We ran r²SCAN+rVV10 on plumbous oxide [P6$_3$mc, hexagonal] and found that its C$_{11}$ is 58.15 GPa, its C$_{12}$ is 58.09 GPa, its C$_{13}$ is 16.07 GPa, its C$_{33}$ is 31.23 GPa and its C$_{44}$ is 11.46 GPa. When PtFe$_2$B$_2$ [P4/mbm, tetragonal] is calculated with DFT-PBEsol, the C$_{11}$ is 411.2 GPa, the C$_{12}$ is 194.2 GPa, the C$_{13}$ is 216.6 GPa, the C$_{33}$ is 301.6 GPa, the C$_{44}$ is 147.7 GPa and the VRH Poisson's ratio is 0.335. We ran SevenNet-l3i5 (machine-learned potential) on CuInOTe [P4/nmm] and found that its C$_{11}$ is 72.52 GPa, its C$_{12}$ is 37.53 GPa, its C$_{13}$ is 24.03 GPa, its C$_{33}$ is 87.10 GPa and its C$_{44}$ is -20.42 GPa. When NiRuSi [P4/nmm, tetragonal] is calculated with PET-OMat-S (machine-learned potential) (remark: doubtful: the cell is unstable against strain in DFT), the C$_{11}$ is 206.1 GPa, the C$_{12}$ is 251.0 GPa, the C$_{13}$ is 183.9 GPa, the C$_{33}$ is 353.6 GPa and the C$_{44}$ is 77.09 GPa. When Pb$_2$SSe [P3m1, trigonal] is calculated with PET-MAD-S 1.6 (machine-learned potential), the C$_{11}$ is 45.55 GPa, the C$_{12}$ is 53.81 GPa, the C$_{13}$ is 9.16 GPa, the C$_{33}$ is 73.85 GPa and the C$_{44}$ is 10.37 GPa. We ran DFT-r2SCAN on InCoZrMg [F$\bar{4}$3m, cubic] (in the unit cell of MgZrIrIn) (remark: doubtful) and found that its C$_{11}$ is 21.99 GPa, its C$_{12}$ is -25.32 GPa and its largest single-site spin moment (m$_{max}$) is 0.661 μB. We ran PET-MAD-S 1.6 (machine-learned potential) on HgCu$_2$Au [I$\bar{4}$m2, tetragonal] and found that its C$_{11}$ is 118.1 GPa, its C$_{12}$ is 132.6 GPa, its C$_{13}$ is 101.2 GPa, its C$_{33}$ is 144.1 GPa and its C$_{44}$ is 23.55 GPa. When dilithium selenide [Pn$\bar{3}$m, cubic] is calculated with DFT-r2SCAN (remark: doubtful: the cell is unstable against strain in DFT), the C$_{11}$ is 17.46 GPa, the C$_{12}$ is 21.37 GPa and the C$_{44}$ is 5.58 GPa. We ran MACE-MPA-0 (machine-learned potential) on Ir5Cu2Ni [R-3m] and found that its C$_{11}$ is 343.6 GPa, its C$_{12}$ is 244.6 GPa, its C$_{13}$ is 168.3 GPa, its C$_{33}$ is 424.8 GPa and its C$_{44}$ is 14.52 GPa. When AlIrZrBa [F$\bar{4}$3m, cubic] is calculated with DFT-r2SCAN (remark: doubtful: the cell is unstable against strain in DFT), the C$_{11}$ is 143.0 GPa, the C$_{12}$ is 81.37 GPa and the C$_{44}$ is -17.85 GPa. When Ag$_3$LaSb$_2$ [P$\bar{3}$m1, trigonal] is calculated with DFT-PBEsol, the C$_{11}$ is 149.2 GPa, the C$_{12}$ is 62.28 GPa, the C$_{13}$ is 47.69 GPa, the C$_{33}$ is 101.8 GPa and the C$_{44}$ is 10.99 GPa. We ran DFT-PBEsol on WSrF$_6$ [R$\bar{3}$m, rhombohedral] (remark: doubtful: the cell is unstable against strain in DFT) and found that its C$_{11}$ is 72.88 GPa, its C$_{12}$ is 66.01 GPa, its C$_{13}$ is 41.69 GPa, its C$_{33}$ is 115.8 GPa and its C$_{44}$ is -10.04 GPa. When CuSr$_2$Sb [Fm$\bar{3}$m, cubic] (in the unit cell of Sr$_2$AuSb) is calculated with DFT-r2SCAN (remark: doubtful), the C$_{11}$ is 62.74 GPa, the C$_{12}$ is 2.47 GPa, the VRH Poisson's ratio is 0.132 and the polycrystalline P-wave velocity is 3.264 km/s. We ran PET-OMat-S (machine-learned potential) on Al$_6$InBN$_8$ [P3m1, trigonal] (remark: doubtful: the cell is unstable against strain in DFT) and found that its C$_{11}$ is 146.3 GPa, its C$_{12}$ is 301.1 GPa, its C$_{13}$ is 95.14 GPa, its C$_{33}$ is 395.6 GPa and its C$_{44}$ is 74.06 GPa. When WZnAl2 [I-4m2] is calculated with SevenNet-0 (machine-learned potential), the C$_{11}$ is 167.4 GPa, the C$_{12}$ is 192.3 GPa, the C$_{13}$ is 149.8 GPa, the C$_{33}$ is 265.6 GPa and the C$_{44}$ is 50.15 GPa. When Zn$_4$PbSe$_5$ [I$\bar{4}$m2, tetragonal] is calculated with PET-OMat-S (machine-learned potential), the C$_{11}$ is 77.74 GPa, the C$_{12}$ is 22.95 GPa, the C$_{13}$ is 41.17 GPa, the C$_{33}$ is 74.92 GPa and the C$_{44}$ is -253.6 GPa. When Ta4RhIn [I422] is calculated with DFT-PBEsol (remark: doubtful: the cell is unstable against strain in DFT), the C$_{11}$ is 251.6 GPa, the C$_{12}$ is 202.2 GPa, the C$_{13}$ is 159.5 GPa, the C$_{33}$ is 309.8 GPa and the C$_{44}$ is -31.75 GPa. We ran SevenNet-l3i5 (machine-learned potential) on gold [I4/mmm, tetragonal] and found that its C$_{11}$ is 111.5 GPa, its C$_{12}$ is 120.3 GPa, its C$_{13}$ is 121.7 GPa, its C$_{33}$ is 217.9 GPa and its C$_{44}$ is 22.10 GPa. When VHfBaSrO$_6$ [F$\bar{4}$3m, cubic] is calculated with MACE-MPA-0 (machine-learned potential), the C$_{11}$ is 162.8 GPa, the C$_{12}$ is 165.6 GPa and the C$_{44}$ is 82.21 GPa. When Mn$_2$Ag$_2$NiO$_6$ [R$\bar{3}$, rhombohedral] is calculated with PET-OMat-S (machine-learned potential) (remark: not the ground state), the C$_{11}$ is 217.8 GPa, the C$_{12}$ is 79.23 GPa, the C$_{13}$ is 58.04 GPa, the C$_{33}$ is 157.2 GPa and the C$_{44}$ is -12.72 GPa. When KCuPS4 [I-4] is calculated with PET-OMat-S (machine-learned potential), the C$_{11}$ is 55.68 GPa, the C$_{12}$ is 22.77 GPa, the C$_{13}$ is 20.86 GPa, the C$_{33}$ is 18.69 GPa and the C$_{44}$ is -0.75 GPa. When SnPt$_2$Mn [Fm$\bar{3}$m, cubic] is calculated with DFT-r2SCAN (remark: doubtful: the cell is unstable against strain in DFT), the C$_{11}$ is 155.6 GPa, the C$_{12}$ is 177.9 GPa and the C$_{44}$ is 63.11 GPa. We ran MACE-MPA-0 (machine-learned potential) on ZnGaCuPt [F$\bar{4}$3m, cubic] and found that its C$_{11}$ is 124.2 GPa, its C$_{12}$ is 139.6 GPa and its C$_{44}$ is 51.27 GPa. When K2O [R-3m] is calculated with SevenNet-0 (machine-learned potential), the C$_{11}$ is 27.00 GPa, the C$_{12}$ is 5.42 GPa, the C$_{13}$ is 0.00 GPa, the C$_{33}$ is -0.01 GPa and the C$_{44}$ is 0.00 GPa. When CrNi$_4$Se$_8$ [F$\bar{4}$3m, cubic] is calculated with PET-OMat-S (machine-learned potential) (remark: not the ground state), the C$_{11}$ is 4.31 GPa, the C$_{12}$ is 8.41 GPa and the C$_{44}$ is 1.44 GPa. When CuGaTi2Se6 [R3] is calculated with MACE-MPA-0 (machine-learned potential), the C$_{11}$ is 47.98 GPa, the C$_{12}$ is 20.18 GPa, the C$_{13}$ is 6.81 GPa, the C$_{33}$ is 47.59 GPa and the C$_{44}$ is -15.62 GPa. When BiBaSeS [R3m, rhombohedral] is calculated with PET-OMat-S (machine-learned potential), the C$_{11}$ is 34.81 GPa, the C$_{12}$ is 81.23 GPa, the C$_{13}$ is 32.99 GPa, the C$_{33}$ is 43.44 GPa and the C$_{44}$ is 11.34 GPa. When Al$_2$Au$_6$Ni$_3$Ir [P3m1, trigonal] is calculated with PET-OMat-S (machine-learned potential), the C$_{11}$ is 154.4 GPa, the C$_{12}$ is 157.6 GPa, the C$_{13}$ is 98.35 GPa, the C$_{33}$ is 132.2 GPa and the C$_{44}$ is 28.32 GPa. When Li$_2$CoMn [P4/mmm, tetragonal] is calculated with DFT-HSE06 (remark: doubtful: the cell is unstable against strain in DFT), the C$_{11}$ is 56.69 GPa, the C$_{12}$ is 80.36 GPa, the C$_{13}$ is 6.94 GPa, the C$_{33}$ is 90.48 GPa and the C$_{44}$ is 14.59 GPa. When Cu2O [Fm-3m] is calculated with AM05 (remark: doubtful: the cell is unstable against strain in DFT), the C$_{11}$ is 178.0 GPa, the C$_{12}$ is 119.1 GPa and the C$_{44}$ is -24.45 GPa. We ran SevenNet-l3i5 (machine-learned potential) on Co$_4$Fe$_3$Ge$_2$ [P$\bar{3}$m1, trigonal] and found that its C$_{11}$ is 264.7 GPa, its C$_{12}$ is 143.2 GPa, its C$_{13}$ is 88.19 GPa, its C$_{33}$ is 291.6 GPa and its C$_{44}$ is 28.11 GPa. When AgRbSiH$_6$ [P312, trigonal] is calculated with DFT-PBEsol (remark: doubtful: the cell is unstable against strain in DFT), the C$_{11}$ is 32.47 GPa, the C$_{12}$ is 49.72 GPa, the C$_{13}$ is 14.46 GPa, the C$_{33}$ is 34.42 GPa and the C$_{44}$ is -0.96 GPa.